Calculated properties

monoclinic ordered Y₂Se₂.₅Te₀.₅ (C2/m), neutral Te antisite on the Se site (site 2 of 3), 30 atoms per supercell by DFT-r2SCAN => calculated widest gap near the Fermi level 0.399 eV, calculated gap between filled and empty levels 0.399 eV
orthorhombic Cu₂MnZrS₄ (Fmm2) by DFT (LDA) => largest spin moment on one atom 3.846 μB